DFT results

| Formula | Space group | Method | Remark | ΔH<sub>f</sub> [eV per atom] |
|---|---|---|---|---|
| tungsten aluminum sulfide (WAlS<sub>4</sub>) | #65 | HSE06 | - | -0.56 |
| zirconium indium nitride (Zr<sub>6</sub>In<sub>2</sub>N) | #225 | r2SCAN | - | -0.65 |
| silver cadmium lead telluride (Ag<sub>2</sub>CdPbTe<sub>4</sub>) | #121 | TM | - | -0.02 |
| Zn2ZrO4 | C2/m | MACE-MPA-0 (machine-learned potential) | - | -2.34 |
| indium niobium fluoride (InNbF<sub>6</sub>) | #225 | PBEsol | - | -2.81 |
| cobalt aluminum germanide (Co<sub>2</sub>AlGe<sub>2</sub>) | #164 | RPA@r²SCAN | - | -0.21 |
| lutetium gold fluoride (LuAuF<sub>6</sub>) | #148 | PBEsol | - | -2.33 |
| Si<sub>4</sub>Ge<sub>2</sub>SnC | #8 | PBEsol | - | 0.38 |
| WS3 | Imma | SCAN+rVV10 | - | -0.30 |
| AlB<sub>3</sub>Sb<sub>3</sub>As | #6 | PBEsol | - | 0.34 |
| VZn2 | P6/mmm | r2SCAN | not the ground state; doubtful | 0.06 |
| SnCdSeTe | #186 | rVV10 | - | -0.28 |